Simulation summary

| formula | symmetry | case | theory | surface energy [J/m²] |
|---|---|---|---|---|
| trigonal CuCoRu | P-3m1 | (10-10)-oriented surface, 6.7-Å-thick slab | SevenNet-0 (machine-learned potential) | 2.3 |